First-principles data

When orthorhombic EuZnIn (space group #44) is calculated with PET-OMat-S (machine-learned potential), the ΔH_mix relative to EuIn₂ (Imma) and EuZn₂ (Imma) is -15.40 meV per atom.